Computed values

Ag2Co3PtSc2 (space group Fmmm)
functional: PET-OMat-S (machine-learned potential)
remark: doubtful: the cell and its end members may not have kept one structure
alloy formation enthalpy from the P4/mmm parent compounds ScPt2Ag and ScCo2Ag: 5.575 meV atom⁻¹